* TaC (space group Fm-3m), in tension along [111], other stresses relaxed: DFT-r2SCAN (remark: past the first instability in r2SCAN) true tensile stress (at 12.5% tensile strain) 52.7 GPa, true tensile stress (at 15% tensile strain) 61.0 GPa, true tensile stress (at 17.5% tensile strain) 68.2 GPa, true tensile stress (at 20% tensile strain) 74.6 GPa, true tensile stress (at 22.5% tensile strain) 80.1 GPa, true tensile stress (at 25% tensile strain) 84.6 GPa
* MgZnO2 (Pmc21) with W on 6.25% of the Mg sites (1.3×10²¹ cm⁻³), ordered alloy, periodic array of neutral dopants, at the undoped r2SCAN lattice, site symmetry m, no spin-orbit coupling: LAK on r2SCAN geometries (remark: not checked against measurements; another form is close in energy, and other methods may prefer it; the conduction band edge is ill-defined) shift on doping of the lowest level into which the conduction band edge splits (majority spin) -0.872 eV, spectral weight of the lowest level into which the conduction band edge splits (majority spin) 47 %, shift on doping of the second-lowest level into which the conduction band edge splits (majority spin) 0.559 eV, spectral weight of the second-lowest level into which the conduction band edge splits (majority spin) 50 %
* ordered Hf₀.₅Zr₀.₅O₂ (space group Pc), Sr dopant on a Hf site adjacent to an Y dopant on a Hf site, polar orthorhombic phase, Hf and Zr in alternate (001) planes, charge 0, spin 1/2, about C1 symmetry, nucleus: Y with 8 O at 2.11 to 2.53 Å, part of the defect, 4.35 Å from the atom with the most spin: DD-PBE0 on HSE06 geometries (remark: a lower, rearranged state exists) net spin on the atom (in its Voronoi cell) 0.001 electrons
* HfN (space group Fm-3m), F on N's site at the coherent twin boundary through the cations on (111): DFT-r2SCAN (remark: not checked against measurements; the reference site may not be converged) segregation energy (on the site nearest the fault plane, negative if bound) 0.031 eV, segregation energy (on the lowest site near the fault, negative if bound) -0.007 eV, change in the fault energy per 1% of sites (estimated for a dilute random solution) 4.9 mJ/m²
* WC (space group P-6m2), In dopant on a C site: DFT-r2SCAN Bader charge of In -0.09 e, magnetic moment of In 0 μB, relaxation volume 17.9 Å³, shortest In-W distance 2.41 Å, shortest In-C distance 2.85 Å
* gas-phase oxidative addition Rh(hfac)(CO) + N2H4 → Rh(hfac)(NH2)2(CO), hfac: hexafluoroacetylacetonate: ωB97M-V//ωB97X-D3(BJ) (remark: spin-contaminated) Eckart tunneling factor at the highest transition state (100 °C) 1.9, Eckart tunneling factor at the highest transition state (200 °C) 1.5, Eckart tunneling factor at the highest transition state (300 °C) 1.3, Eckart tunneling factor at the highest transition state (400 °C) 1.2
* m-ZrO₂, Al dopant on a Zr site adjacent to a Ga dopant on a Zr site, charge -2, atom: Ga with 5 O at 1.92 to 2.06 Å, part of the defect: HSE06 ΔSCF on r2SCAN geometries (remark: such values missed their lab check, which had only other elements) core-level Ga 2p binding-energy shift (relative to Ga on Zr's site at charge -1) -0.13 eV
* H₂O₂/F⁻ oxidation of the Ge-Ge bond in Ge(OH)₃-GeH₃, a cluster model of germanium, in water, multi-step oxidation pathway, 3 extra explicit waters, 1 mol L⁻¹ pre-associated etchant: ωB97M-V/C-PCM//B3LYP-D4 (remark: this method missed its lab check; probably too high, as this functional overestimates saddles with a long O-O bond; ωB97M-V's barriers for Ge and SiGe are far above those from measured etch rates) Gibbs energy barrier at 25 °C (largest rise from the reactants or any minimum reached first) 105.2 kJ/mol, log10 of the Eyring rate per bond in s⁻¹ (25 °C, 1 mol/L of preassociated etchant) -5.6